Simulation summary

delafossite silver indium oxide; HISS; calculated width of the largest electronic gap close to EF 2.432 eV; calculated energy of the lowest unoccupied state relative to the highest occupied state 2.432 eV; vs experimental value: band gap = 1.9 eV (α, delafossite)
Lu2Pt in No. 62, (010) face, d_slab = 9.2 Å; rMS-RPBEl; near-Fermi-level density of states (DOS, window half-width ≈ 0.4 eV) 0.879 states/eV per atom
SrY2Ni4Ga2 in No. 12; MACE-MPA-0 (machine-learned potential); Voigt–Reuss–Hill shear modulus 33.05 GPa; Young's modulus (Voigt–Reuss–Hill average) 86.62 GPa; Poisson's ratio from the Hill-averaged bulk and shear moduli 0.310; isotropic aggregate VP 4.395 km/s; aggregate shear-wave velocity VS 2.305 km/s; elastic-constant Debye temperature TD 287.8 K
NbV3N5 in No. 8; AM05 (remark: doubtful: it includes the strain energy of another functional's geometry); excess enthalpy over a mechanical mixture of I4/m Nb4N5 and I4/m V4N5 41.46 meV per atom
InSbSSe2 in No. 156; HSE06+D3(BJ); calculated energy gap 0.85 eV
chromium difluoride dioxide in No. 14, vanadium replacing Cr, substituted fraction x = 1/8; DSH; total magnetic moment per cell 1 μ_B; maximum local spin moment 0.962 μ_B
minium (trilead tetraoxide), Cr replacing Pb (6-fold site), substituted fraction x = 1/12; r²SCAN; calculated width of the largest electronic gap close to EF 0.491 eV; calculated energy of the lowest unoccupied state relative to the highest occupied state 0.373 eV; vs experimental value: undoped Pb3O4 (red lead, P42/mbc): band gap = 2.14 eV
Na2MnGeO4 in No. 7, Cu replacing Mn, substituted fraction x = 1/4; BEEF-vdW (remark: doubtful: it includes the strain energy of another functional's geometry); substitution energy E_sub 2.67 eV
HfP2O6ClF in No. 156; rev-vdW-DF2 (remark: doubtful: the cell and its end members may not have kept one structure); excess enthalpy over a mechanical mixture of P-3m1 HfP2O6F2 and P-3m1 HfP2O6Cl2 -1.985 meV per atom
In3Ga5Se4S4 in P1, Sb substituting for S (site 2 of 4), 1 in 8; LDA (remark: doubtful: it includes the strain energy of another functional's geometry); substitution energy E_sub 2.17 eV
TlO4Br in No. 62, (001) face, d_slab = 11.4 Å; MS0; calculated energy gap 3.83 eV
orthorhombic beryllium silicon nitride in No. 33, (010) face, d_slab = 14.4 Å; HSE06; electron affinity 2.34 eV
TiRhAs in No. 216, (110) face, d_slab = 10.3 Å; LDA (remark: doubtful: it includes the strain energy of another functional's geometry); specific surface energy 2.06 J/m2
GaAl4B3N8 in No. 8, neutral N vacancy defect (site 3 of 8), calculated in a cell of 32 atoms; CAM-B3LYP (remark: doubtful); calculated width of the largest electronic gap close to EF 4.168 eV
ordered Sn0.25Si0.25Ge0.5 in No. 25, neutral Ge vacancy defect (site 3 of 6), calculated in a cell of 32 atoms; SCAN; maximum local spin moment 0.000 μ_B
LiBaBi in No. 129, (100) face, d_slab = 12.4 Å; r²SCAN; electron affinity 1.86 eV